First-principles data

Q: What does r²SCAN give for the point defect C_i in B20 NiSi [No. 198]?
A: The binding energy for single-C insertion is -2.95 eV, the change in cell volume induced by one extra carbon atom is 12.0 Å3 and the ΔM_tot of the cell on adding one C atom is 0.00 μB.